Computed values

1. stishovite (silica): r2SCAN (remark: the crystal is unstable) energy liberated by reaction with solid H2O 0.63 eV per molecule